Relaxed structures from a DFT study of interstitial C in MgZn7Se8 (F-43m)

They can include metastable forms and reference structures, such as a clean host or a free molecule. Learned potentials proposed many of the starting structures, and made any amorphous part.

A periodic cell (CMg8Se64Zn56, atomic moments summing to 1.1 μB), relaxed in r2SCAN:
129
Lattice="-11.4043 0 11.4043 0 11.4043 11.4043 -11.4043 11.4043 0" pbc="T T T"
Mg -5.77 5.794 0.072
Zn -8.562 5.965 2.864
Zn -11.446 8.595 2.882
Zn -5.699 8.573 2.876
Zn -14.196 11.34 2.874
Zn -8.554 11.401 2.852
Zn -5.502 2.611 2.987
Se -4.287 4.28 4.273
Se -9.994 9.997 4.294
Se -12.833 12.834 4.28
Se -7.117 7.236 4.374
Zn -8.546 2.888 5.68
Zn -2.854 2.862 5.702
Zn -5.729 5.718 5.71
Zn -14.25 8.534 5.724
Zn -8.583 8.596 5.746
Mg -17.089 11.369 5.734
Zn -11.419 11.421 5.717
Se -7.131 4.28 7.135
Se -4.266 7.119 7.12
Se -12.839 9.98 7.138
Se -9.982 12.833 7.132
Se -9.961 7.154 7.158
Se -7.143 9.941 7.153
Se -15.647 12.869 7.162
Se -12.862 15.645 7.158
Zn -8.551 0.024 8.54
Zn -11.425 8.535 8.548
Zn -5.701 8.538 8.541
Zn -8.575 11.341 8.496
Zn -5.704 2.856 8.558
Zn -8.564 5.71 8.554
Zn -2.849 5.704 8.551
Zn -17.109 8.557 8.558
Zn -14.262 11.412 8.559
Zn -11.409 14.265 8.555
Se -7.161 7.159 9.942
Se -9.959 9.926 9.933
Se -7.106 12.71 9.879
Se -12.864 12.868 9.947
Se -15.644 15.65 9.944
Se -9.983 4.278 9.98
Se -12.842 7.124 9.983
Se -4.252 9.948 9.955
Se -15.682 9.982 9.981
Se -18.531 12.835 9.982
Se -9.978 15.685 9.988
Se -12.821 18.525 9.97
Zn -8.692 14.018 11.204
Mg -11.406 0.018 11.395
Zn -8.556 2.857 11.406
Zn -11.412 5.706 11.406
Mg -5.702 5.702 11.405
Zn -8.561 8.547 11.395
Zn -14.258 8.559 11.408
Zn -5.682 11.346 11.386
Zn -17.113 11.402 11.413
Mg -11.434 11.368 11.389
Zn -14.26 14.259 11.408
Zn -11.414 17.123 11.432
Zn -14.242 19.944 11.405
Zn -8.575 19.975 11.402
Se -6.848 14.944 12.549
Se -12.835 4.274 12.831
Se -9.982 7.129 12.831
Se -18.536 9.974 12.836
Se -7.123 9.958 12.827
Se -4.173 12.709 12.809
Se -15.682 12.835 12.832
Se -12.836 15.684 12.835
Se -10.073 18.637 12.821
Se -12.851 21.344 12.846
Se -15.635 7.193 12.884
Se -12.872 9.94 12.871
Se -9.982 12.81 12.865
Se -21.348 12.864 12.866
Se -18.566 15.65 12.865
Se -15.643 18.564 12.865
C -7.274 16.666 12.991
Zn -14.256 5.709 14.241
Zn -11.381 14.293 14.249
Zn -11.402 2.854 14.251
Zn -8.551 5.708 14.254
Zn -11.411 8.552 14.257
Zn -14.241 11.428 14.255
Zn -8.547 11.375 14.25
Zn -17.108 14.261 14.259
Zn -14.256 17.115 14.268
Zn -17.096 19.952 14.265
Se -18.567 12.863 15.648
Se -21.347 15.646 15.647
Se -9.864 15.694 15.568
Se -12.869 7.158 15.65
Se -15.629 9.976 15.654
Se -9.981 9.97 15.685
Se -7.161 12.809 15.686
Se -12.808 12.856 15.673
Se -15.681 15.682 15.687
Se -18.531 18.532 15.685
Se -12.859 18.559 15.665
Se -15.633 21.331 15.663
Mg -11.4 5.706 17.104
Zn -14.256 8.565 17.104
Mg -17.097 11.423 17.111
Zn -11.402 11.416 17.105
Zn -19.953 14.257 17.105
Zn -14.244 14.266 17.11
Zn -17.107 17.11 17.116
Mg -11.365 17.077 17.07
Zn -19.957 19.957 17.113
Se -12.824 9.982 18.529
Se -9.969 12.855 18.512
Se -18.532 15.677 18.539
Se -15.684 18.527 18.547
Se -15.638 12.882 18.572
Se -12.852 15.665 18.556
Se -21.35 18.563 18.572
Se -18.571 21.344 18.575
Zn -14.248 11.413 19.95
Zn -11.407 14.265 19.947
Zn -11.4 8.564 19.959
Zn -17.096 14.276 19.976
Zn -19.944 17.113 19.958
Zn -14.263 17.092 19.967
Se -12.869 12.881 21.341
Se -18.584 18.594 21.34
Se -21.352 21.378 21.333
Se -15.684 15.699 21.387
Zn -14.273 14.276 22.798

A periodic cell (CMg8Se64Zn56, charge +1, atomic moments summing to 0.7 μB), relaxed in r2SCAN:
129
Lattice="-11.4043 0 11.4043 0 11.4043 11.4043 -11.4043 11.4043 0" pbc="T T T"
Se -4.22 4.239 4.239
Se -8.056 7.188 4.212
C -6.303 7.111 4.276
Se -10.074 10.053 4.269
Se -12.852 12.85 4.265
Zn -5.532 5.781 5.613
Zn -8.507 2.851 5.712
Zn -14.27 8.563 5.719
Zn -11.488 11.473 5.738
Zn -14.255 14.243 5.727
Mg -11.397 17.1 5.705
Zn -8.951 8.918 6.072
Se -7.082 4.36 7.039
Se -12.858 9.989 7.15
Se -9.984 12.831 7.136
Se -10.037 7.141 7.242
Se -4.221 7.162 7.157
Se -7.146 9.975 7.2
Se -15.667 12.867 7.164
Se -12.862 15.642 7.161
Zn -5.735 2.881 8.518
Zn -8.553 17.103 8.549
Zn -11.385 2.845 8.56
Zn -14.254 5.699 8.554
Zn -8.507 5.693 8.55
Zn -5.689 8.532 8.588
Zn -17.104 8.552 8.552
Zn -11.482 8.576 8.624
Zn -19.941 11.399 8.566
Zn -14.292 11.417 8.571
Zn -8.566 11.439 8.593
Zn -11.422 14.249 8.555
Zn -14.252 17.076 8.562
Se -12.873 12.855 9.947
Se -15.665 15.637 9.935
Se -9.946 4.272 9.969
Se -12.845 7.11 10.005
Se -7.158 7.158 9.955
Se -9.949 9.942 9.952
Se -15.697 9.972 9.992
Se -4.27 9.979 9.98
Se -18.515 12.821 9.984
Se -7.109 12.825 9.978
Se -9.987 15.668 9.973
Se -12.854 18.541 9.957
Zn -11.49 17.067 11.335
Zn -14.234 2.848 11.405
Zn -11.368 5.701 11.401
Zn -19.9 8.56 11.422
Zn -14.244 8.572 11.394
Zn -8.552 8.553 11.418
Zn -2.86 8.55 11.41
Mg -22.79 11.397 11.407
Zn -17.138 11.358 11.448
Mg -11.415 11.397 11.403
Zn -5.694 11.389 11.42
Zn -19.941 14.241 11.409
Zn -14.289 14.233 11.387
Zn -8.568 14.211 11.363
Mg -17.104 17.095 11.411
Se -12.776 4.249 12.817
Se -15.58 7.112 12.828
Se -9.966 7.128 12.838
Se -7.121 9.966 12.84
Se -15.696 12.813 12.831
Se -4.269 12.828 12.826
Se -7.146 15.603 12.826
Se -12.86 15.654 12.817
Se -10.073 18.536 12.752
Se -18.464 9.868 12.94
Se -12.859 9.938 12.868
Se -21.319 12.834 12.872
Se -9.95 12.85 12.859
Se -18.562 15.64 12.869
Se -15.647 18.558 12.864
Se -12.868 21.352 12.861
Zn -8.952 16.727 13.881
Zn -14.184 5.675 14.233
Zn -19.902 11.387 14.25
Zn -14.247 11.411 14.233
Zn -11.485 14.176 14.226
Zn -14.271 17.089 14.245
Zn -11.398 8.546 14.262
Zn -8.555 11.387 14.255
Zn -2.859 11.402 14.26
Zn -22.772 14.239 14.261
Zn -5.693 14.217 14.276
Zn -17.102 14.255 14.257
Zn -19.948 17.102 14.26
Zn -17.098 19.946 14.267
Zn -11.475 19.946 14.27
Zn -16.887 8.442 14.361
Se -7.163 12.85 15.646
Se -12.851 7.153 15.653
Se -15.581 9.973 15.693
Se -9.967 9.965 15.68
Se -12.847 12.799 15.697
Se -18.562 12.863 15.655
Se -21.341 15.645 15.653
Se -10.034 15.555 15.657
Se -15.676 15.672 15.685
Se -18.525 18.525 15.685
Se -12.888 18.552 15.658
Se -15.645 21.346 15.651
Zn -14.182 8.576 17.133
Mg -17.097 11.421 17.097
Zn -11.369 11.406 17.108
Zn -19.956 14.261 17.11
Zn -14.256 14.254 17.112
Zn -17.102 17.104 17.108
Mg -11.442 17.098 17.105
Zn -19.947 19.951 17.112
Mg -17.106 22.799 17.111
Se -9.948 12.837 18.535
Se -18.53 15.674 18.538
Se -15.677 18.526 18.538
Se -12.776 9.989 18.56
Se -15.637 12.852 18.572
Se -12.859 15.634 18.576
Se -21.342 18.555 18.565
Se -18.562 21.343 18.569
Zn -17.087 14.265 19.947
Zn -14.234 11.403 19.964
Zn -22.771 19.95 19.972
Se -18.563 18.557 21.348
Se -12.843 12.857 21.356
Se -15.636 15.64 21.356
Se -21.318 21.336 21.375
Mg -17.096 17.114 22.787

A periodic cell (CMg4Se32Zn28, charge +3, atomic moments summing to 0.7 μB), relaxed in r2SCAN with forces of up to 0.24 eV/Å left:
65
Lattice="0 11.4043 0 -11.4043 0 0 0 0 11.4043" pbc="T T T"
Zn -8.603 2.964 0.017
Zn -11.377 5.726 0.004
Mg -11.377 11.371 0.005
Zn -2.658 8.304 0.202
Se -6.792 9.657 1.1
Se -9.937 1.47 1.424
Se -1.34 4.303 1.45
Se -4.131 1.64 1.54
Se -7.164 4.253 1.478
Se -4.173 6.998 1.494
Se -9.96 7.147 1.462
Se -1.456 9.956 1.452
Zn -11.38 2.85 2.878
Zn -5.704 2.963 2.918
Zn -8.557 5.671 2.877
Zn -0.015 8.579 2.859
Zn -2.813 11.395 2.877
Zn -2.745 5.619 2.951
Zn -5.442 8.283 3.039
Zn -8.84 0.317 3.167
Se -4.218 9.953 4.227
Se -1.413 1.425 4.28
Se -7.098 1.47 4.263
Se -9.926 4.225 4.261
Se -4.243 4.293 4.339
Se -7.142 7.142 4.276
Se -1.425 7.187 4.265
Se -9.986 9.974 4.301
Zn -0.024 0.02 5.737
Zn -8.55 2.835 5.725
Zn -2.819 2.842 5.726
Mg -11.385 5.697 5.7
Zn -5.678 5.727 5.693
Zn -8.543 8.574 5.727
Zn -2.819 8.575 5.697
Mg -5.681 11.369 5.7
Se -9.966 1.414 7.133
Se -7.13 4.309 7.06
Se -4.224 7.129 7.109
Se -9.95 7.19 7.143
Se -4.273 1.466 7.151
Se -1.43 4.232 7.153
Se -7.131 9.944 7.173
Se -1.44 9.983 7.163
Zn -2.702 0.207 8.428
Zn -5.889 8.291 8.382
Zn -0.006 2.83 8.54
Zn -5.667 2.978 8.464
Zn -8.648 5.613 8.457
Zn -2.81 5.685 8.527
Zn -11.371 8.58 8.549
Zn -8.538 11.392 8.52
Se -7.225 1.643 9.847
Se -4.2 4.26 9.919
Se -7.186 6.987 9.888
Se -1.386 7.134 9.946
Se -9.902 9.961 9.939
Se -1.428 1.462 9.999
Se -10.029 4.291 9.964
Se -4.385 9.677 10.097
Zn -8.73 8.28 11.155
C -5.598 10.269 11.321
Zn -5.684 0.872 11.402
Zn -2.749 2.979 11.38
Mg -5.681 5.627 11.401

A periodic cell (CMg4Se32Zn28, charge -2), relaxed in r2SCAN with forces of up to 0.16 eV/Å left:
65
Lattice="0 11.4043 0 -11.4043 0 0 0 0 11.4043" pbc="T T T"
Zn -2.878 2.841 0.034
Zn -0.014 5.708 0.033
Mg -0.05 0.026 0.082
Zn -8.579 2.87 0.098
Zn -8.52 8.487 0.088
Zn -5.669 11.339 0.077
Se -1.412 4.245 1.45
Se -9.944 1.442 1.524
Se -4.25 1.402 1.458
Se -7.133 4.238 1.459
Se -9.987 7.082 1.472
Se -4.194 7.111 1.454
Se -7.108 9.937 1.498
Se -1.479 9.904 1.457
Zn -8.585 5.599 2.849
Zn -5.72 2.808 2.863
Zn -0.012 2.817 2.918
Zn -2.824 5.67 2.893
Zn -5.644 8.497 2.89
Zn -11.371 8.604 2.883
Zn -2.813 11.375 2.87
Zn -8.573 11.356 2.966
Se -7.021 6.905 4.162
Se -1.41 7.127 4.249
Se -4.15 9.893 4.213
Se -7.078 1.41 4.256
Se -1.393 1.356 4.318
Se -9.917 4.169 4.294
Se -4.222 4.188 4.274
Se -9.928 9.874 4.32
Zn -2.855 2.743 5.735
Zn -5.624 5.601 5.726
Mg -11.341 5.695 5.731
Zn -2.825 8.492 5.729
Zn -8.521 2.699 5.787
Mg -5.749 11.084 5.818
Zn -11.266 11.34 5.754
Zn -7.888 8.222 6.006
C -6.664 9.472 6.792
Se -8.051 10.874 6.975
Se -1.539 4.298 7.13
Se -4.261 7.089 7.13
Se -4.277 1.363 7.171
Se -10.208 1.63 7.227
Se -7.12 4.233 7.164
Se -9.858 7.162 7.16
Se -1.396 9.96 7.156
Zn -5.839 8.717 8.35
Zn -11.335 8.552 8.541
Zn -5.722 2.769 8.565
Zn -0.152 3.016 8.615
Zn -8.532 5.714 8.61
Zn -2.887 5.723 8.558
Zn -2.864 11.364 8.589
Zn -8.799 0.234 8.977
Se -4.244 4.208 9.945
Se -1.485 1.469 9.978
Se -9.981 4.29 10.031
Se -1.404 7.116 9.968
Se -7.131 7.193 9.967
Se -4.304 9.941 9.985
Se -10.017 9.891 10.131
Se -7.098 1.477 10.166
Mg -5.696 5.703 11.388
Zn -2.858 8.532 11.377

A periodic cell (CMg8Se64Zn56, charge -1, atomic moments summing to 0.6 μB), relaxed in r2SCAN:
129
Lattice="-11.4043 0 11.4043 0 11.4043 11.4043 -11.4043 11.4043 0" pbc="T T T"
Zn -2.891 2.905 0.058
Zn -5.904 8.425 2.635
Zn -2.9 5.603 2.757
Zn -14.249 11.401 2.847
Zn -11.409 8.56 2.852
Zn -8.486 11.407 2.923
Zn -11.373 14.25 2.876
Se -7.197 7.064 4.234
Se -4.305 4.226 4.251
Se -9.964 9.968 4.287
Se -12.819 12.817 4.279
Zn -3.144 8.086 5.263
Zn -5.785 5.619 5.668
Mg -11.39 5.708 5.718
Zn -14.253 8.555 5.706
Zn -8.517 8.561 5.703
Zn -11.391 11.393 5.711
Zn -14.261 14.236 5.694
Mg -11.373 17.076 5.724
Se -7.163 4.24 7.14
Se -4.366 7.002 7.087
Se -12.818 9.968 7.134
Se -7.094 9.958 7.126
Se -9.955 12.813 7.122
Se -9.917 7.17 7.165
Se -15.649 12.845 7.158
Se -12.867 15.621 7.154
Zn -2.834 5.712 8.541
Zn -5.618 8.612 8.534
Zn -8.511 11.39 8.531
Zn -11.404 14.228 8.542
Zn -17.089 14.257 8.548
Zn -8.627 17.137 8.516
Zn -11.336 2.935 8.623
Zn -14.232 5.704 8.567
Zn -8.5 5.752 8.572
Zn -11.378 8.557 8.56
Zn -19.931 11.418 8.614
Zn -14.25 11.394 8.553
Se -7.089 7.202 9.945
Se -9.914 9.945 9.941
Se -4.175 10.052 9.929
Se -12.863 12.847 9.947
Se -15.634 15.646 9.938
Se -12.827 18.604 9.892
Se -9.895 4.342 10.032
Se -12.803 7.131 9.987
Se -15.676 9.964 9.976
Se -7.129 12.832 9.97
Se -18.494 12.851 10.007
Se -10.007 15.675 9.965
Zn -11.465 17.144 11.339
Zn -8.62 19.938 11.343
Zn -11.365 5.743 11.435
Zn -14.256 8.536 11.402
Zn -8.514 8.56 11.406
Zn -2.86 8.559 11.364
Zn -17.084 11.392 11.417
Mg -11.405 11.379 11.398
Zn -5.679 11.378 11.357
Zn -14.262 14.248 11.406
Zn -8.591 14.224 11.387
Zn -19.913 14.273 11.447
Mg -17.079 17.108 11.413
Mg -5.773 17.066 11.355
Mg -22.732 11.41 11.469
Se -18.628 9.987 12.742
Se -12.782 4.261 12.828
Se -15.68 7.086 12.78
Se -7.133 10.002 12.847
Se -15.664 12.819 12.845
Se -4.291 12.814 12.83
Se -12.847 15.691 12.814
Se -10.019 18.52 12.806
Se -9.939 7.157 12.861
Se -12.863 9.923 12.862
Se -21.276 12.872 12.928
Se -9.983 12.85 12.87
Se -7.205 15.615 12.852
Se -18.515 15.657 12.905
Se -15.638 18.584 12.871
Se -12.861 21.349 12.86
Zn -5.745 14.216 14.238
Zn -8.636 17.056 14.229
Zn -11.4 8.581 14.283
Zn -5.705 8.568 14.255
Zn -14.266 11.351 14.288
Zn -8.63 11.377 14.291
Zn -17.081 14.237 14.303
Zn -11.478 14.225 14.269
Zn -19.93 17.113 14.277
Zn -14.255 17.116 14.26
Se -15.859 9.792 15.347
Se -12.81 6.967 15.499
Se -7.194 12.837 15.648
Se -9.992 15.612 15.649
Se -18.434 12.784 15.742
Se -12.832 12.789 15.726
Se -21.299 15.625 15.669
Se -15.657 15.691 15.707
Se -18.529 18.557 15.702
Se -12.853 18.568 15.661
Se -15.644 21.353 15.655
Se -10.073 10.014 15.784
Zn -8.595 8.562 17.112
Mg -5.716 11.396 17.108
Zn -19.888 14.212 17.099
Zn -14.243 14.243 17.137
Zn -8.577 14.241 17.098
Zn -17.103 17.116 17.115
Mg -16.804 11.309 17.166
Zn -11.501 11.371 17.472
Se -13.891 10.083 17.673
Se -18.548 15.703 18.539
Se -15.668 18.533 18.546
Se -9.936 12.882 18.617
Se -12.828 15.657 18.593
Se -21.434 18.637 18.581
Se -18.577 21.354 18.573
Se -15.558 12.911 18.696
C -12.571 10.376 18.979
Zn -11.549 8.877 19.768
Zn -17.099 14.28 19.949
Zn -17.118 19.958 19.948
Zn -13.827 11.535 20.045
Se -18.599 18.557 21.315
Se -21.354 21.368 21.347
Se -15.647 15.666 21.358
Se -12.727 13.037 21.553

A periodic cell (CMg4Se32Zn28, charge -1, atomic moments summing to 0.5 μB), relaxed in r2SCAN:
65
Lattice="0 11.4043 0 -11.4043 0 0 0 0 11.4043" pbc="T T T"
Zn -8.481 2.885 0.005
Zn -11.31 5.446 0.052
Se -4.293 1.426 1.432
Se -7.098 4.333 1.412
Se -10.014 7.115 1.354
Se -4.13 7.327 1.371
Se -7.121 9.973 1.415
Se -9.885 1.496 1.453
Se -1.423 4.13 1.515
Se -1.401 10.123 1.573
Zn -2.848 5.753 2.745
Zn -5.712 2.89 2.817
Zn -8.547 5.74 2.8
Zn -5.669 8.528 2.808
Zn -0.004 8.568 2.817
Zn -8.538 11.393 2.828
Zn -2.884 0.045 2.915
Zn -11.368 2.792 2.905
Se -7.163 1.487 4.205
Se -9.921 4.279 4.212
Se -4.281 4.335 4.212
Se -1.451 7.169 4.204
Se -4.261 9.938 4.245
Se -1.421 1.424 4.296
Se -7.141 7.148 4.259
Se -9.954 9.97 4.259
Zn -2.879 2.866 5.608
Mg -5.723 0.005 5.665
Zn -8.553 2.88 5.669
Mg -11.377 5.744 5.684
Zn -5.696 5.737 5.672
Zn -8.585 8.535 5.731
Zn -2.824 8.567 5.684
Zn -11.39 11.393 5.674
Se -1.406 4.16 7.033
Se -9.944 1.42 7.079
Se -4.276 1.501 7.082
Se -7.138 4.311 7.081
Se -4.232 7.109 7.12
Se -7.14 9.931 7.133
Se -1.434 10.038 7.06
Se -10.011 7.21 7.222
Zn -2.925 5.438 8.386
Zn -8.522 0 8.517
Zn -2.885 0.031 8.473
Zn -11.391 2.816 8.518
Zn -5.802 2.794 8.49
Zn -8.555 5.738 8.524
Zn -5.671 8.552 8.548
Zn -0.113 8.628 8.678
Se -1.454 1.445 9.907
Se -4.349 4.089 9.889
Se -9.897 4.205 9.92
Se -7.131 7.159 9.932
Se -9.863 10.014 9.934
Se -4.36 10.109 9.92
Se -7.16 1.424 9.967
C -1.411 8.123 10.012
Se -1.813 6.295 10.303
Zn -2.657 8.932 11.268
Mg -11.35 0.027 11.389
Zn -5.746 0.036 11.398
Zn -2.863 2.814 11.381
Mg -5.546 5.771 11.364
Zn -8.549 8.565 11.372

A periodic cell (CMg8Se64Zn56, charge -1, atomic moments summing to 0.5 μB), relaxed in r2SCAN:
129
Lattice="-11.4043 0 11.4043 0 11.4043 11.4043 -11.4043 11.4043 0" pbc="T T T"
Zn -2.877 0.069 2.929
Zn -5.716 2.87 2.863
Zn -5.709 8.543 2.854
Se -4.282 4.284 4.278
Se -7.139 7.116 4.275
Se -9.963 9.961 4.266
Se -12.794 12.847 4.295
Zn -2.872 2.815 5.668
Zn -8.556 2.86 5.703
Mg -11.402 5.699 5.706
Zn -5.702 5.717 5.713
Zn -2.835 8.547 5.725
Zn -14.248 8.553 5.7
Zn -8.55 8.555 5.704
Zn -11.387 11.384 5.697
Mg -5.702 11.4 5.698
Se -7.134 4.274 7.126
Se -12.816 9.966 7.133
Se -15.658 12.826 7.139
Se -9.949 12.798 7.115
Se -12.818 15.548 7.068
Se -4.249 7.09 7.158
Se -9.936 7.153 7.165
Se -7.145 9.925 7.158
Zn -14.334 16.834 8.432
Zn -5.778 2.758 8.524
Zn -14.255 11.395 8.546
Zn -11.391 14.213 8.546
Zn -11.403 2.842 8.566
Zn -14.253 5.7 8.555
Zn -8.539 5.702 8.569
Zn -11.393 8.544 8.554
Zn -5.687 8.536 8.576
Zn -19.944 11.414 8.554
Zn -8.538 11.381 8.553
Zn -0.113 8.623 8.702
Se -9.936 9.928 9.95
Se -4.376 10.099 9.943
Se -12.855 12.835 9.943
Se -15.755 15.478 9.931
Se -9.896 15.593 9.944
Se -9.973 4.278 9.984
Se -12.825 7.123 9.981
Se -7.135 7.138 9.966
Se -15.675 9.963 9.981
Se -18.555 12.804 10.01
Se -7.133 12.834 9.964
C -12.818 19.518 10.025
Se -13.223 17.691 10.35
Zn -2.667 8.927 11.272
Zn -11.397 5.703 11.409
Zn -14.254 8.543 11.407
Zn -8.533 8.541 11.41
Mg -22.783 11.411 11.419
Zn -17.114 11.379 11.413
Mg -11.392 11.389 11.41
Zn -5.743 11.441 11.427
Zn -14.265 14.21 11.417
Zn -8.523 14.221 11.422
Zn -2.847 14.247 11.405
Zn -19.924 14.297 11.423
Mg -5.702 17.097 11.407
Mg -16.964 17.151 11.399
Zn -8.57 19.951 11.393
Zn -11.305 16.842 11.483
Se -12.827 4.277 12.83
Se -9.966 7.117 12.832
Se -18.54 9.956 12.843
Se -7.124 9.965 12.843
Se -4.288 12.852 12.848
Se -18.502 15.697 12.841
Se -10.019 18.502 12.798
Se -15.543 18.703 12.796
Se -15.65 7.152 12.863
Se -12.861 9.931 12.863
Se -15.696 12.79 12.852
Se -9.928 12.832 12.878
Se -21.324 12.899 12.868
Se -12.834 15.528 12.945
Se -7.17 15.655 12.872
Se -12.824 21.503 13.007
Zn -8.582 17.119 14.245
Zn -14.258 17.153 14.178
Zn -17.057 19.927 14.233
Zn -11.424 19.948 14.249
Zn -11.385 2.87 14.257
Zn -14.251 5.702 14.255
Zn -11.395 8.542 14.257
Zn -19.956 11.413 14.252
Zn -14.264 11.373 14.269
Zn -8.539 11.377 14.27
Zn -11.387 14.17 14.328
Zn -17.1 14.27 14.251
Zn -19.919 17.107 14.252
Se -12.858 7.152 15.648
Se -18.555 12.865 15.641
Se -21.325 15.663 15.646
Se -15.659 9.914 15.659
Se -9.976 9.959 15.691
Se -12.86 12.798 15.708
Se -7.165 12.864 15.65
Se -9.945 15.644 15.654
Se -15.674 15.711 15.653
Se -18.53 18.548 15.689
Se -12.862 18.555 15.652
Se -15.651 21.349 15.668
Zn -11.408 11.403 17.106
Mg -5.729 11.376 17.098
Zn -19.947 14.256 17.099
Zn -14.264 14.289 17.089
Mg -22.78 17.127 17.117
Zn -17.104 17.11 17.091
Zn -19.994 19.922 17.152
Se -12.847 10.028 18.494
Se -9.975 12.837 18.531
Se -15.674 12.905 18.533
Se -18.536 15.694 18.522
Se -15.673 18.525 18.534
Se -12.859 15.647 18.573
Se -21.421 18.607 18.65
Se -18.569 21.33 18.571
Zn -14.284 11.428 19.913
Zn -19.965 17.134 19.944
Zn -17.116 14.274 19.952
Zn -17.105 19.949 19.959
Se -12.869 12.852 21.351
Se -15.644 15.648 21.352
Se -18.558 18.558 21.356
Se -21.285 21.409 21.367

A periodic cell (CMg4Se32Zn28, charge -1, atomic moments summing to 0.5 μB), relaxed in r2SCAN with forces of up to 0.13 eV/Å left:
65
Lattice="0 11.4043 0 -11.4043 0 0 0 0 11.4043" pbc="T T T"
Mg -0.022 0.023 0.013
Zn -8.571 2.875 0.021
Zn -2.914 2.879 0.031
Zn -11.362 5.63 0.039
Zn -8.614 8.553 0.064
Zn -2.59 8.486 0.156
Se -4.333 1.4 1.388
Se -9.964 1.491 1.484
Se -7.163 4.271 1.465
Se -1.469 4.288 1.457
Se -10.03 7.118 1.488
Se -4.23 7.215 1.454
Se -7.209 9.989 1.477
Se -1.401 10.004 1.587
Zn -5.726 2.836 2.834
Zn -5.735 8.594 2.849
Zn -8.576 0.021 2.872
Zn -2.918 0.036 2.878
Zn -0.04 2.863 2.864
Zn -8.562 5.705 2.871
Zn -2.9 5.723 2.878
Zn -0.029 8.535 2.942
Se -9.972 4.252 4.244
Se -7.168 1.472 4.263
Se -1.472 1.464 4.285
Se -4.316 4.277 4.279
Se -7.127 7.127 4.264
Se -1.538 7.178 4.296
Se -9.975 9.977 4.256
Se -4.271 9.962 4.273
Zn -11.361 0.044 5.621
Zn -8.558 2.88 5.698
Zn -2.907 2.864 5.734
Mg -0.057 5.692 5.69
Zn -5.679 5.753 5.744
Zn -8.606 8.516 5.65
Mg -5.722 0.004 5.754
Zn -2.935 8.557 5.809
Se -1.295 9.999 7.003
Se -10.032 1.498 7.103
Se -7.127 4.277 7.121
Se -9.967 7.124 7.124
Se -7.348 10.005 7.062
Se -4.231 1.435 7.229
Se -1.542 4.295 7.173
Se -4.428 7.225 7.222
Zn -8.644 0.051 8.546
Zn -2.605 0.095 8.494
Zn -0.037 2.929 8.531
Zn -8.61 5.648 8.523
Zn -11.397 8.535 8.528
Zn -5.737 2.847 8.591
Zn -2.933 5.811 8.562
Zn -6.159 8.816 8.8
Se -3.44 9.579 9.631
Se -7.226 1.48 9.971
Se -1.423 1.571 9.988
Se -9.985 4.253 9.98
Se -4.274 4.276 9.955
Se -1.297 7.023 9.996
Se -7.338 7.074 9.997
Se -9.987 9.951 9.958
C -5.241 10.026 10.004
Zn -5.761 11.342 11.305
Mg -5.715 5.762 11.402
